We ran r2SCAN on MnPt2O6 (P-31m) and found that its density of states effective mass for electrons is 1.1 m0, its conduction-band effective DOS at 300 K is 3.1e+19 cm^-3, its energy offset of the next same-spin conduction band is 0.44 eV, its hole mass is 3.4 m0, its valence-band density-of-states effective mass is 8.4 m0 and its valence-band effective DOS at 300 K is 6.1e+20 cm^-3.